Q: What does r²SCAN ΔSCF on r²SCAN+rVV10 geometries give for an N atom (in C11H24N3Zr; bonded to 2 C and Zr; N-C 1.44 Å, N-Zr 2.08 Å) of reacted ZrCp(NMe2)3 (turned into C11H24N3Zr (with H from the slab, on O)) on amorphous SiO2 with 4.1 OH per nm² (coverage 0.69 per nm²) (remark: not checked against measurements; one small patch, and a learned potential made the glass; the surface is metastable, as it has a lower form; other products may be lower)?
A: The nitrogen 1s core-level binding-energy shift relative to gas-phase CpZr(NMe2)3 N bonded to 2 C and Zr, averaged over 3 atoms is -0.46 eV, the initial-state part of the N 1s shift (relative to N bonded to 2 C and Zr in gaseous ZrCp(NMe2)3, a mean over 3 such atoms) is 0.07 eV and the final-state (screening) part of the N 1s shift (relative to N bonded to 2 C and Zr in gaseous ZrCp(NMe2)3, a mean over 3 such atoms) is -0.53 eV.

Task: estimate the PBEsol ΔSCF on HSE06 geometries result for an N atom (bonded to 2 Si at 1.61 Å with an angle of 122°; 3.3 Å from the defect's centre; 6.4 Å into the amorphous Si3N4 from the other interface) at interstitial Si (charge -2; 5.8 Å into the amorphous Si3N4 from the interface) in a stack of SiO₂/Si₃N₄ stack (remark: atoms' shifts narrowly missed their lab check; one small model of the interface; includes a wider rearrangement of the stack; a bond of the stack has broken).
Answer: nitrogen 1s binding energy minus its average over the interior of the amorphous Si₃N₄ lacking the defect -3.13 eV, N 1s core-level shift in the initial-state approximation, relative to the average for atoms inside the amorphous Si₃N₄ in the absence of the defect -3.08 eV and screening contribution to the N 1s binding-energy shift with respect to the average inside the a-Si₃N₄ without the defect -0.05 eV

Q: What does r²SCAN ΔSCF on r²SCAN+rVV10 geometries give for an N atom (in C6H19N3OTa; bonded to 2 C and Ta; accepting an H bond from O; one of 2 alike) of the adsorbed product of the step O-Ta(NMe2)4* + H2O → O-Ta(NMe2)3(OH)* + HNMe2 (earlier: Ta(NMe2)5 binds at O-H and loses NMe2 as HNMe2) on hydroxylated (-111) face of monoclinic-phase HfO₂ bearing 2.3 terminal and 2.3 bridging OH groups per square nanometer (adsorbate coverage of 0.76 per nm²) (remark: not checked against measurements; the product may have lower forms)?
A: The core-level N 1s binding-energy shift relative to N bonded to 2 C and Ta in gaseous Ta(NMe2)5, a mean over 5 such atoms is 0.20 eV, the initial-state term of the N 1s BE shift, ref. N bonded to 2 C and Ta in gaseous Ta(NMe2)5 (average of 5 such atoms) is 1.15 eV and the ΔEFS, final-state part of the N 1s CLS referenced to N bound to 2 C and Ta in gaseous Ta(N(CH3)2)5, mean of 5 such atoms is -0.95 eV.

Q: What does HSE06 ΔSCF on r²SCAN+rVV10 geometries give for an N atom (in C6H14N; bonded to 2 C, and to Al of the surface) of the adsorbed product of the step SiH3(NiPr2) → SiH3* + NiPr2* on clean (10-10)-oriented AlN surface (adsorbate coverage of 1.08 per nm²) (remark: not checked against measurements; the product may have lower forms)?
A: The N 1s XPS chemical shift vs. the N atom bonded to 2 C and Si in the free SiH₃(NiPr₂) molecule is -1.04 eV.

Task: estimate the r²SCAN ΔSCF on r²SCAN+rVV10 geometries result for an N atom (in a molecule with no bond to the surface; bonded to H and 2 Si) of intact adsorbed SiMe3(NHSiMe3) on amorphous Si₃N₄ surface with 4.3 NH₂ and 4.3 NH groups per nm² (adsorbate coverage of 0.86 per nm²) (remark: not checked against measurements; one small patch, and a learned potential made the glass; the surface is metastable, as it has a lower form).
Answer: core-level N 1s binding-energy shift relative to N bonded to H and 2 Si in gaseous SiMe3(NHSiMe3) -1.65 eV, initial-state part of the N 1s shift (relative to N bonded to H and 2 Si in gaseous SiMe3(NHSiMe3)) -0.58 eV and final-state (screening) part of the N 1s shift (relative to N bonded to H and 2 Si in gaseous SiMe3(NHSiMe3)) -1.07 eV

Q: What does HSE06 ΔSCF on r²SCAN geometries give for N substituting for P adjacent to a P vacancy in zinc-blende InP (charge +3, atom: N with 4 In at 2.16 to 2.29 Å, part of the defect) (remark: such values missed their lab check; one k-point can split like atoms by about 0.3 eV)?
A: The N 1s XPS chemical shift vs. N on the P site (q = 0) is 0.81 eV.

Q: What does PBEsol ΔSCF on HSE06 geometries give for an N atom (bonded to 3 Si at 1.75 to 1.78 Å; 2.4 Å from the defect's centre; 1.7 Å into the amorphous Si3N4 from the interface) at an N vacancy (charge +1; 1.6 Å into the amorphous Si3N4 from the interface) in a stack of Si₃N₄-on-silicon system with (001) substrate orientation (remark: atoms' shifts narrowly missed their lab check; one small model of the interface)?
A: The nitrogen 1s binding energy minus its average over the interior of the amorphous Si₃N₄ lacking the defect is 0.20 eV, the N 1s core-level shift in the initial-state approximation, relative to the average for atoms inside the amorphous Si₃N₄ in the absence of the defect is 0.42 eV and the screening contribution to the N 1s binding-energy shift with respect to the average inside the a-Si₃N₄ without the defect is -0.22 eV.

Task: estimate the HSE06 ΔSCF result for an N atom (bonded to 2 H at 1.01 Å and 1 Si at 1.70 Å; bonded to the added H; 1.6 Å into the amorphous Si3N4 from the interface at the N face (000-1) of GaN) at interstitial H (charge +1; 1.9 Å into the amorphous Si3N4 from the interface at the N face (000-1) of GaN) in a stack of Si₃N₄/GaN structure with polar interfaces (remark: atoms' shifts narrowly missed their lab check; one small model of the interface; includes this model's interface dipole).
Answer: N 1s core-level shift (CLS) from the mean binding energy inside the GaN in the absence of the defect 1.11 eV

Q: What does PBEsol ΔSCF on r²SCAN+rVV10 geometries give for an N atom (in C12H29N3Ta; bonded to C and Ta, and to Si of the surface) of reacted Ta(NtBu)(NEt2)3 (split into C12H29N3Ta (on Si) and C4H10N (on Si)) on clean Si(100)-p(2×2) surface with asymmetric dimers (adsorbate coverage of 0.42 per nm²) (remark: not checked against measurements; other products may be lower)?
A: The core-level N 1s binding-energy shift (relative to N bonded to C and Ta in gaseous Ta(NtBu)(NEt2)3) is 1.32 eV.

Task: estimate the PBEsol ΔSCF on r²SCAN+rVV10 geometries result for an N atom (in C2H6N; bonded to 2 C, and to Ti of the surface) of the adsorbed product of the step Zr(NMe2)4 → Zr(NMe2)3* + NMe2* on clean (100)-oriented TiN surface (adsorbate coverage of 0.86 per nm²) (remark: not checked against measurements; the program warned about the relaxation's electronic state; the product may have lower forms; the hole is probably overscreened in this small cell).
Answer: N 1s binding energy plus the adsorbate-free surface's work function, minus the 1s binding energy of N bonded to 2 C and Zr in gas-phase Zr(NMe2)4 -2.05 eV

Task: estimate the PBEsol ΔSCF on r²SCAN+rVV10 geometries result for an N atom (in C6H18N3Zr; bonded to 2 C and Zr, and to Ga of the surface) of the adsorbed product of the step O-H* + Zr(NMe2)4 → O-Zr(NMe2)3* + HNMe2 on hydroxylated β-Ga₂O₃(010) (5.8 terminal OH/nm², 5.8 bridging OH/nm²) (adsorbate coverage of 0.73 per nm²) (remark: not checked against measurements; the product may have lower forms).
Answer: N 1s binding energy shift with respect to N bound to 2 C and one Zr in gas-phase TDMAZr -0.22 eV

Task: estimate the PBEsol ΔSCF on r²SCAN+rVV10 geometries result for an N atom (in C4H12HfN2; bonded to 2 C and Hf; one of 2 alike) of the adsorbed product of the step O-H* + O-Hf(NMe2)3* → (O)2Hf(NMe2)2* + HNMe2 (earlier: Hf(NMe2)4 binds at O-H and loses NMe2 as HNMe2) on amorphous Ta2O5 with 4.7 OH per nm² (coverage 0.79 per nm²) (remark: not checked against measurements; one small patch, and a learned potential made the glass; the surface is metastable, as it has a lower form; the product may have lower forms).
Answer: N 1s core-level shift with respect to N bound to 2 C and Hf in gas-phase Hf(NMe2)4 -0.39 eV

Task: estimate the PBEsol ΔSCF on HSE06 geometries result for an N atom (bonded to 3 Si at 1.71 to 1.77 Å; 5.1 Å from the defect's centre; 3.9 Å into the amorphous Si3N4 from the interface at the metal face (0001) of Al0.25Ga0.75N) at an N vacancy (charge +1; 1.2 Å into the amorphous Si3N4 from the interface at the metal face (0001) of Al0.25Ga0.75N) in a stack of Si3N4 on the polar faces of Al0.25Ga0.75N (remark: atoms' shifts narrowly missed their lab check; one small model of the interface).
Answer: N 1s core-level shift relative to the same atom in the defect-free structure 0.29 eV, contribution of initial-state effects to the nitrogen 1s XPS shift compared with the same atom without the defect 0.31 eV and contribution of final-state screening to the nitrogen 1s XPS shift compared with the same atom without the defect -0.02 eV

Task: estimate the PBEsol ΔSCF on r²SCAN+rVV10 geometries result for an N atom (bonded to 2 C and Hf; one of 2 alike) of intact adsorbed HfCp(NMe2)3 on hydroxylated wurtzite ZnO(0001), with 5.6 bridging OH per nm² (coverage 0.92 per nm²) (remark: not checked against measurements; the slab has an unscreened polarization field; partly dissociated, with a bond stretched by over 18%; a bond of the surface opens).
Answer: N 1s core-level shift (CLS) vs. N bonded to 2 C and Hf in gas-phase CpHf(NMe2)3, averaged over 3 such atoms -2.84 eV